Formula & Symmetry & Case & Functional & Remark & Result \\
\hline
Sr$_6$Te$_4$SSe & C2/m & - & DFT-LDA & doubtful: it includes the strain energy of another functional's geometry & energy of mixing ΔE$_{mix}$ (reference states: Sr$_6$S$_5$Se and Sr$_6$Te$_5$Se, both in space group C2/m) 22.72 meV per atom \\
Ga3Al2NP4 & Cm & (010) surface, 5.6 Å film & r2SCAN meta-GGA & - & surface energy γ 0.98 J/m^2 \\